Computed values

Within the RPA on formation and cohesion (on PBEsol's orbitals), zinc-blende copper(I) chloride in F$\bar{4}$3m is found to have an E$_f$ (RPA) of -0.57 eV per atom and an E$_{coh}$ (RPA) of 2.71 eV per atom. When it is measured, the formation enthalpy is -134.7 kJ/mol, or -0.698 eV/atom (zincblende, 298 K) and the cohesive energy is 142.7 kcal/mol.
Ge$_2$InY$_2$ in P4/mbm was studied in the RPA on formation and cohesion (on PBEsol's orbitals) (remark: from fcc In), where its E$_f$ (RPA) equals -0.78 eV per atom.